Calculated properties

Within PET-OMAD-S (machine-learned potential), Zn2Y2Cu2As3P [Cm] (+2% biaxial strain in the (001) plane) is found to have a lowest optical phonon at the zone centre (negative if imaginary) of 61.70 cm⁻¹. CsKAg2O4 [C2] (-3% biaxial strain in the (001) plane, other dimensions held) was studied in r²SCAN, where its lowest optical phonon at the zone centre (negative if imaginary) equals 56.52 cm⁻¹, its mean electronic relative permittivity equals 3.847 and its long-wavelength refractive index (mean over directions) equals 1.961. rhombohedral Au3 Ca2 Si1 [R-3m] (in the Ca2Pd3Si lattice) was studied in HSE, where its lowest optical phonon at the zone centre (negative if imaginary) equals 50.47 cm⁻¹. Within PET-MAD-S 1.6 (machine-learned potential), tetragonal Al3 Cu1 Ru2 W2 [P4mm] is found to have a lowest optical phonon at the zone centre (negative if imaginary) of 103.2 cm⁻¹. Within r²SCAN, BeCd2O3 [Imm2] (-2.4% biaxial strain in the (001) plane) is found to have a lowest optical phonon at the zone centre (negative if imaginary) of 56.11 cm⁻¹. Within HSE, cubic As1 La4 [Pm-3m] is found to have a lowest optical phonon at the zone centre (negative if imaginary) of 52.09 cm⁻¹. Within HSE, tetragonal Mg1 Pb3 Se4 [P4/mmm] is found to have a lowest optical phonon at the zone centre (negative if imaginary) of -100.4 cm⁻¹. Within r²SCAN, tetragonal Al1 Hf1 In2 [I-4m2] is found to have a lowest optical phonon at the zone centre (negative if imaginary) of 72.52 cm⁻¹.